Simulation summary

Formula & Symmetry & Theory & Result \\
\hline
In$_2$Ag$_3$Y & C2/m & r²SCAN & 5p orbital population per In atom (occupied states) 2.6; mean energy of the filled indium 5p states measured from the Fermi level -2.71 eV \\
Ga$_2$PtNiTi$_2$ & P-6m2 & r²SCAN & 3d orbital population per Ti atom (occupied states) 2.8; mean energy of the filled titanium 3d states measured from the Fermi level -2.06 eV; 3d orbital population per Ni atom (occupied states) 8.8; mean energy of the filled nickel 3d states measured from the Fermi level -2.15 eV; 5d orbital population per Pt atom (occupied states) 8.9; mean energy of the filled platinum 5d states measured from the Fermi level -4.27 eV \\